DFT results

1. 0.25 ML O(fcc)/Ir(111)-(2×2), surface Ir atom (bonded to O and 9 Ir, and to B of the adsorbate; 1.1 Å below the adsorbate-free surface's top heavy atom) beside intact adsorbed BH3, surface coverage 0.98 nm⁻²: r2SCAN on r2SCAN+rVV10 geometries (remark: at best metastable, as a reacted form is lower) ground-state partial charge on Ir from Bader analysis 0.02 e, Bader charge of Ir with the core hole (hole charge included) -0.14 e